Within r2SCAN+rVV10, the band of the Si-O stretch of OH bonded to Si (mixed with the motion of the slab's own bonds; 3 modes per cell) at the reacting site before the step O-H* + SiMe3Cl → O-SiMe3* + HCl on amorphous SiO2 surface carrying 4.1 × 10¹⁴ OH/cm² (1.5 nm² per periodic cell) (remark: such values missed their lab check in r2SCAN+rVV10; one small patch, and a learned potential made the glass) is found to have a harmonic wave number of the lowest-energy mode in the band of 933 1/cm, an ω_harm (highest mode of the band) of 978 1/cm, a band position in the harmonic approximation with the electric vector perpendicular to the surface of 965 1/cm and an ω_harm (E ∥ surface) of 946 1/cm.

The band of the antisymmetric deformation of CH3 bonded to N (mixed with the scissor of CH2 bonded to C and N; antisymmetric deformation of CH3 bonded to C; the higher in wavenumber of 2 such; 7 modes per cell) at the reacting site after the step Hf(NEtMe)4 → Hf(NEtMe)3* + NEtMe* on bare beta-Si3N4 (0001) (1.5 nm² per periodic cell) was studied in r2SCAN+rVV10 (remark: such values missed their lab check in r2SCAN+rVV10; the product may have lower forms), where its harmonic wave number of the lowest-energy mode in the band equals 1462 1/cm and its ω_harm (highest mode of the band) equals 1509 1/cm.

The band of the rock of CH3 bonded to Si (the highest in wavenumber of 3 such; 3 modes per cell) at the reacting site after the step SiMe3Cl → SiMe3* + Cl* on clean Si(100)-p(2×2) with buckled dimers (1.2 nm² per periodic cell) was studied in r2SCAN+rVV10 (remark: the product may have lower forms), where its harmonic wave number of the lowest-energy mode in the band equals 843 1/cm and its ω_harm (highest mode of the band) equals 859 1/cm.